Compound	Symmetry	Case	Theory	Remark	Defect formation energy [eV]
HgGeSb$_2$Te$_5$	P3m1	neutral Sb self-interstitial (Sb$_{\mathrm{i}}$), 36-atom cell, μ$_i$ = μ$_i$(pure element)	rev-vdW-DF2	doubtful	1.2
Cu$_2$ZnCa$_3$O$_6$	P2/m	neutral Zn on the Cu site (Zn$_{\mathrm{Cu}}$), 24-atom cell, μ$_i$ = μ$_i$(pure element)	MACE-MPA-0 (machine-learned potential)	-	-0.8
GaB2As3	Cm	neutral B vacancy, 30-atom cell, from the pure elements	PET-MAD-S 1.6 (machine-learned potential)	-	2.5
B$_3$NP$_2$	Imm2	neutral interstitial O (O$_{\mathrm{i}}$), 30-atom cell, μ$_i$ = μ$_i$(pure element)	PBE+D2	doubtful: it includes the strain energy of another functional's geometry	0.7
Ni2Al5	P63/mmc	neutral Al-on-Ni antisite (12-fold site), 28-atom cell, Ni-rich	r2SCAN meta-GGA	-	2.8
AlIn$_2$As$_3$	I$\bar{4}$m2	neutral As monovacancy (V$_{\mathrm{As}}$) (next to 4 In), 30-atom cell, μ$_i$ = μ$_i$(pure element)	DFT (PBEsol)	doubtful	2.2
MoTiS$_3$Se	P3m1	neutral Ti monovacancy (V$_{\mathrm{Ti}}$), 24-atom cell, μ$_i$ = μ$_i$(pure element)	DFT-LDA	doubtful: it includes the strain energy of another functional's geometry	5.2
ordered Mg$_{0.125}$Zn$_{0.875}$O	P3m1	neutral Zn monovacancy (V$_{\mathrm{Zn}}$) (site 4 of 7), 48-atom cell, μ$_i$ = μ$_i$(pure element)	revPBE	doubtful: it includes the strain energy of another functional's geometry	5.7
rock-salt AlAs	-	neutral As monovacancy (V$_{\mathrm{As}}$), aluminum-rich, 54 atoms/cell	r2SCAN meta-GGA	-	0.3
Si$_7$C	P$\bar{4}$m2	neutral Si monovacancy (V$_{\mathrm{Si}}$) (site 3 of 4), carbon-rich, 32 atoms/cell	DFT (PBE)	doubtful: it includes the strain energy of another functional's geometry	2.6
In2GaAlN4	P3m1, No. 156	neutral aluminum-on-gallium antisite, 32-atom cell, from the pure elements	PET-OMat-S+D3(BJ) (machine-learned potential)	-	-1.7
beta-Si3N4	P63/m	neutral N vacancy (site 2 of 2), 28-atom cell, N-rich	DFT (PBE)	-	5.3
ZrNbC2	R-3m	neutral Nb vacancy, 28-atom cell, from the pure elements	DFT (PBEsol)	-	7.1
ordered Ga$_{0.5}$Al$_{0.5}$As	P1	neutral As on the Ga site (As$_{\mathrm{Ga}}$) (site 3 of 3), 24-atom cell, μ$_i$ = μ$_i$(pure element)	PET-OMAD-S (machine-learned potential)	-	1.9
Sn2GeSi3N8	Pm	neutral H interstitial, 28-atom cell, from the pure elements	r²SCAN+rVV10	doubtful: it includes the strain energy of another functional's geometry	0.4
Zn$_4$Mg$_2$Se$_3$Te$_3$	P3m1	neutral Se monovacancy (V$_{\mathrm{Se}}$) (site 2 of 3), 36-atom cell, μ$_i$ = μ$_i$(pure element)	PBE+D3	doubtful: it includes the strain energy of another functional's geometry	3.4